{"compound": "Σ11 (113)[1-10] symmetric tilt grain boundary in diamond-cubic C", "method": "DFT-HSE06", "remark": "from thin grains and few k-points, so it can be tenths of an eV off", "calculated band gap [eV]": 5.19, "highest occupied level relative to the bulk valence band maximum [eV]": -0.22, "lowest empty level relative to the bulk conduction band minimum [eV]": -0.39}
{"compound": "Σ35 (513)[11-2] symmetric tilt grain boundary in rock-salt MgO", "method": "DFT-HSE06", "remark": "from thin grains and few k-points, so it can be tenths of an eV off; the two grains' band edges are offset, which narrows the gap", "calculated band gap [eV]": 4.99, "highest occupied level relative to the bulk valence band maximum [eV]": 0.01, "lowest empty level relative to the bulk conduction band minimum [eV]": -1.15}
{"compound": "(120) twin boundary of monoclinic ZrO2", "method": "DFT-PBEsol", "remark": "from thin grains and few k-points, so it can be tenths of an eV off", "calculated band gap [eV]": 3.68}
{"compound": "cubic GaAs", "space_group": "F-43m", "system": "uniaxial strain εzz, z ⊥ (110), εxx = εyy = εxy = 0", "method": "HSE06 on r2SCAN geometries", "remark": "on a coarse k-mesh that may miss the band edges", "band gap (at r2SCAN's highest stress) [eV]": 0.46}
{"compound": "hexagonal GaN", "space_group": "P6_3mc", "system": "hexagonal wurtzite, compressive loading parallel to [10-10], cell otherwise free to deform", "method": "HSE06 on r2SCAN geometries", "remark": "on a coarse k-mesh that may miss the band edges", "band gap (at r2SCAN's highest stress) [eV]": 2.62}
{"compound": "InP", "space_group": "F-43m", "system": "ordered alloy formed by replacing 1 out of every 8 In atoms with C, neutral In7CP8 supercell, space group F-43m, (111)[11-2] shear, all other stress components relaxed", "method": "HSE06 on r2SCAN geometries", "remark": "on a coarse k-mesh that may miss the band edges", "band gap (from the highest filled to the lowest empty level, so zero if the guest adds carriers, at r2SCAN's highest stress) [eV]": 0.00}
{"compound": "Al2O3", "space_group": "R-3c", "system": "corundum-type structure, in tension along [10-1-1], other stresses relaxed", "method": "DFT-r2SCAN", "remark": "on a coarse k-mesh that may miss the band edges", "band gap (at r2SCAN's highest stress) [eV]": 6.20}
{"compound": "Si", "space_group": "Fd-3m", "system": "ordered alloy with Zn on 1 of 16 Si sites, neutral Si15Zn cell of symmetry F-43m, in shear on (111) along [11-2], other stresses relaxed", "method": "DFT-r2SCAN", "remark": "on a k-mesh that may miss the band edges", "calculated band gap (from the highest filled to the lowest empty level, so zero if the guest adds carriers, at 38.5% shear strain) [eV]": 0.00}
{"compound": "AlN", "space_group": "P6_3mc", "system": "ordered alloy formed by replacing 1 out of every 8 Al atoms with Ge, wurtzite, charge-neutral Al7GeN8 supercell, space group P3m1, uniaxial tension along [0001], other stress components relaxed", "method": "DFT-r2SCAN", "remark": "run without spin, though a magnetic state lies lower at the highest stress; on a k-mesh that may miss the band edges", "calculated band gap (from the highest filled to the lowest empty level, so zero if the guest adds carriers, at 0% tensile strain) [eV]": 0.00, "calculated band gap (from the highest filled to the lowest empty level, so zero if the guest adds carriers, at 1% tensile strain) [eV]": 0.00, "calculated band gap (from the highest filled to the lowest empty level, so zero if the guest adds carriers, at 2.5% tensile strain) [eV]": 0.00, "calculated band gap (from the highest filled to the lowest empty level, so zero if the guest adds carriers, at 5% tensile strain) [eV]": 0.00, "calculated band gap (from the highest filled to the lowest empty level, so zero if the guest adds carriers, at 7.5% tensile strain) [eV]": 0.00, "calculated band gap (from the highest filled to the lowest empty level, so zero if the guest adds carriers, at 10% tensile strain) [eV]": 0.00}
{"compound": "cubic CdTe", "space_group": "F-43m", "system": "under [100] uniaxial tensile stress", "method": "DFT-r2SCAN", "remark": "past the first instability in r2SCAN; on a coarse k-mesh that may miss the band edges", "band gap (at r2SCAN's highest stress) [eV]": 0.00}
{"compound": "trigonal SiO2", "space_group": "P3_121", "system": "low-quartz structure, tension ∥ [10-1-1], all other σij = 0", "method": "HSE06 on r2SCAN geometries", "remark": "the indices depend on the axes' setting, which may be turned 180° about c from the usual one; on a coarse k-mesh that may miss the band edges", "band gap (at r2SCAN's highest stress) [eV]": 7.46}
{"compound": "hexagonal ZnO", "space_group": "P6_3mc", "system": "wurtzite, uniaxial tension along [2-1-10], all other stress components relaxed", "method": "DFT-r2SCAN", "remark": "on a coarse k-mesh that may miss the band edges", "band gap (at r2SCAN's highest stress) [eV]": 1.23}
{"compound": "Si3N4", "space_group": "P63/m", "system": "β-Si3N4-type structure, in shear on (10-10) along [-12-10], other stresses relaxed", "method": "HSE06 on r2SCAN geometries", "remark": "on a coarse k-mesh that may miss the band edges", "band gap (at r2SCAN's highest stress) [eV]": 3.49}
{"compound": "hexagonal SiC", "space_group": "P6_3mc", "system": "4H, biaxial tension, εxx = εyy, σzz = 0, z ⊥ (10-10)", "method": "HSE06 on r2SCAN geometries", "remark": "past the first instability in r2SCAN; on a coarse k-mesh that may miss the band edges", "band gap (at r2SCAN's highest stress) [eV]": 1.43}
{"compound": "NaCl", "space_group": "Fm-3m", "system": "cleavage on the (100) plane, cut between atomic planes 2.80 Å apart, with Na and Cl outermost on both sides", "method": "DFT-r2SCAN", "remark": "on a k-mesh that may miss the band edges", "calculated band gap (at a rigid opening of 0.15 Å) [eV]": 5.97, "calculated band gap (at a rigid opening of 0.3 Å) [eV]": 5.92, "calculated band gap (at a rigid opening of 0.45 Å) [eV]": 5.87, "calculated band gap (at a rigid opening of 0.6 Å) [eV]": 5.82, "calculated band gap (at a rigid opening of 0.8 Å) [eV]": 5.74, "calculated band gap (at a rigid opening of 1.05 Å) [eV]": 5.65}
{"compound": "Ge", "space_group": "Fd-3m", "system": "in uniaxial strain normal to (110), lateral lattice held", "method": "HSE06 on r2SCAN geometries", "remark": "on a coarse k-mesh that may miss the band edges", "band gap (at r2SCAN's highest stress) [eV]": 0.00}
{"compound": "monoclinic HfO2", "space_group": "P2_1/c", "system": "cleavage fracture on (010) planes, isostructural with baddeleyite, a < b < c, beta = 100 deg, cleavage plane between adjacent O layers 0.08 Å apart in the bulk", "method": "DFT-r2SCAN", "remark": "on a k-mesh that may miss the band edges", "calculated band gap (at a rigid opening of 0.15 Å) [eV]": 4.49, "calculated band gap (at a rigid opening of 0.3 Å) [eV]": 4.28, "calculated band gap (at a rigid opening of 0.45 Å) [eV]": 4.01, "calculated band gap (at a rigid opening of 0.55 Å) [eV]": 3.82, "calculated band gap (at a rigid opening of 0.6 Å) [eV]": 3.74, "calculated band gap (at a rigid opening of 0.8 Å) [eV]": 3.46}
{"compound": "LiTaO3", "space_group": "R3c", "system": "LiNbO3-type structure, in shear on (11-20) along [1-100], other stresses relaxed", "method": "HSE06 on r2SCAN geometries", "remark": "past the first instability in r2SCAN; on a coarse k-mesh that may miss the band edges", "band gap (at r2SCAN's highest stress) [eV]": 5.05}